Calculated properties

| compound | system | functional | remark | C_Q (e²qQ/h) of ¹⁷O [MHz] | EFG asymmetry parameter η |
|---|---|---|---|---|---|
| amorphous-phase InGaZnO₄ | O atom (bonded to 2 In and 2 Zn at 1.87 to 2.30 Å), defect-free, melt-quenched sample 8 | r²SCAN | such values missed their lab check; a learned potential made the glass | -2.57 | 0.57 |